Relaxed structures from a DFT study of P on In's site next to S on P's site in InP (F-43m)

They can include metastable forms, forms that only their symmetry keeps from distorting, and reference structures, such as a clean host or a free molecule. Many lattices were held, and may come from another functional. Learned potentials proposed many of the starting structures, and made any amorphous part.

A supercell with the defect (107 In, 108 P and 1 S atoms, charge +1), relaxed in r2SCAN:
216
Lattice="0 0 17.7201 0 17.7203 0 -17.7203 0 0" pbc="T T T"
In -2.848 2.875 0.022
In -2.958 8.862 -0.001
In -5.951 11.77 0
In -0.008 11.811 0.008
In -8.859 14.762 0
In -14.844 14.872 0.021
In -5.911 17.713 0.008
In -3.063 14.659 0.05
P -16.314 1.407 1.178
P -4.392 1.438 1.473
P -10.327 1.481 1.475
P -13.294 4.426 1.466
P -7.366 4.418 1.475
P -1.459 4.446 1.458
P -16.239 7.393 1.475
P -10.347 7.374 1.48
P -4.427 7.377 1.472
P -7.413 10.307 1.488
P -1.482 10.335 1.482
P -13.303 10.355 1.475
P -4.509 13.211 1.529
P -16.283 13.33 1.473
P -10.344 13.294 1.473
P -7.386 16.238 1.482
P -13.275 16.262 1.459
S -1.734 15.991 1.729
In -0.022 2.876 2.848
In -14.844 17.699 2.848
In -11.824 2.943 2.941
In -5.884 2.94 2.942
In -14.778 5.896 2.941
In -8.86 5.891 2.948
In -11.83 8.861 2.948
In -14.782 11.837 2.942
In -8.859 0 2.958
In -2.952 5.906 2.951
In -5.92 8.836 2.956
In 0 8.861 2.958
In -8.885 11.8 2.956
In -2.977 11.767 2.979
In -5.954 14.742 2.978
In -11.815 14.769 2.951
In -0.051 14.661 3.059
In -3.063 17.67 3.061
P -1.473 1.437 4.39
P -13.36 1.455 4.357
P -7.373 1.475 4.423
P -16.265 4.359 4.356
P -10.348 4.418 4.421
P -4.423 4.423 4.423
P -13.303 7.371 4.42
P -7.393 7.364 4.435
P -1.473 7.376 4.426
P -16.245 10.347 4.423
P -10.357 10.327 4.435
P -13.298 13.297 4.423
P -16.283 16.248 4.39
P -10.344 16.247 4.426
P -4.453 10.301 4.453
P -1.526 13.211 4.509
P -7.42 13.267 4.453
P -4.509 16.192 4.51
In -11.85 0.007 5.869
In -14.777 2.944 5.884
In -2.942 2.939 5.883
In -8.859 2.952 5.895
In -17.713 5.87 5.868
In -11.814 5.906 5.898
In -5.909 5.893 5.909
In -2.955 8.836 5.92
In -14.768 8.861 5.895
In -8.868 8.853 5.905
In -11.828 11.812 5.909
In -5.921 11.799 5.921
In -14.782 14.778 5.883
In -8.885 14.764 5.92
In -0.008 17.712 5.909
In -5.95 0 5.95
In 0.001 11.77 5.95
In -2.977 14.742 5.953
P -16.247 1.473 7.372
P -10.346 1.467 7.356
P -4.423 1.476 7.373
P -13.298 4.422 7.359
P -7.383 4.417 7.383
P -1.475 4.418 7.365
P -16.254 7.373 7.356
P -10.342 7.378 7.382
P -4.435 7.364 7.393
P -13.304 10.337 7.383
P -7.396 10.324 7.396
P -1.487 10.307 7.413
P -16.245 13.297 7.373
P -10.357 13.285 7.393
P -4.452 13.267 7.419
P -13.303 16.245 7.365
P -7.413 16.232 7.413
P -1.482 16.238 7.385
In -14.764 0.005 8.85
In -17.716 2.956 8.85
In -11.803 2.959 8.836
In -14.761 5.917 8.836
In -8.876 0.006 8.876
In -2.958 0 8.858
In -5.894 2.953 8.858
In -8.854 5.907 8.853
In -2.947 5.891 8.859
In -17.714 8.844 8.876
In -11.813 8.867 8.853
In -5.905 8.853 8.867
In -14.768 11.825 8.859
In -8.868 11.815 8.867
In -2.955 11.8 8.884
In -11.83 14.772 8.859
In -5.92 14.764 8.884
In 0 14.763 8.859
P -13.273 1.479 10.313
P -7.356 1.467 10.346
P -1.475 1.481 10.326
P -16.242 4.447 10.313
P -10.327 4.427 10.326
P -4.42 4.418 10.348
P -13.293 7.394 10.326
P -7.382 7.378 10.342
P -1.479 7.374 10.346
P -10.342 10.338 10.342
P -16.254 10.364 10.347
P -13.303 13.3 10.349
P -1.473 13.294 10.344
P -16.239 16.246 10.327
P -10.347 16.241 10.346
P -4.426 16.248 10.344
P -4.435 10.327 10.356
P -7.393 13.285 10.356
In -17.703 0.018 11.79
In -11.814 0.01 11.813
In -5.869 0.007 11.85
In -2.941 2.943 11.824
In -14.731 2.99 11.76
In -8.836 2.959 11.803
In -17.71 5.906 11.814
In -11.793 5.928 11.792
In -5.898 5.906 11.814
In -14.762 8.885 11.803
In -8.854 8.867 11.813
In -2.947 8.861 11.829
In -11.814 11.822 11.814
In -5.909 11.811 11.827
In -14.778 14.779 11.824
In -8.86 14.772 11.829
In -2.952 14.769 11.815
In -17.713 11.852 11.85
P -16.209 1.511 13.228
P -10.313 1.479 13.272
P -7.359 4.422 13.298
P -1.466 4.425 13.295
P -13.27 4.451 13.269
P -16.242 7.408 13.273
P -10.327 7.394 13.293
P -4.42 7.372 13.302
P -7.383 10.337 13.303
P -13.298 10.361 13.298
P -1.475 10.355 13.302
P -10.348 13.299 13.302
P -4.423 13.297 13.297
P -7.366 16.246 13.302
P -13.294 16.254 13.294
P -1.459 16.262 13.275
P -4.356 1.455 13.36
P -16.265 13.364 13.361
In -14.721 0.091 14.722
In -17.63 2.996 14.724
In -11.76 2.99 14.73
In -14.731 5.96 14.73
In -8.851 0.005 14.764
In -5.884 2.944 14.776
In -8.836 5.917 14.761
In -2.941 5.896 14.777
In -17.716 8.87 14.764
In -11.803 8.884 14.761
In -5.895 8.862 14.767
In -14.777 11.836 14.776
In -8.859 11.825 14.767
In -2.942 11.837 14.781
In -11.824 14.779 14.777
In -5.884 14.778 14.78
In -0.022 14.873 14.844
In -2.849 17.698 14.845
P -13.227 1.512 16.208
P -7.373 1.473 16.247
P -10.313 4.448 16.241
P -16.209 4.492 16.209
P -13.273 7.407 16.241
P -1.475 7.393 16.239
P -16.247 10.348 16.247
P -4.423 10.348 16.244
P -7.373 13.297 16.244
P -10.327 16.245 16.239
P -1.177 1.403 16.317
P -4.356 4.36 16.265
P -7.356 7.374 16.253
P -10.346 10.363 16.253
P -1.473 13.33 16.283
P -13.36 13.363 16.265
P -4.392 16.247 16.282
P -16.314 16.542 16.313
P -17.622 0.092 17.627
In -14.722 2.998 17.629
In -11.791 0.017 17.703
In -8.851 2.956 17.715
In -17.703 5.93 17.702
In -11.814 5.907 17.71
In -5.869 5.87 17.713
In -8.876 8.844 17.714
In -14.764 8.87 17.715
In -11.85 11.851 17.713
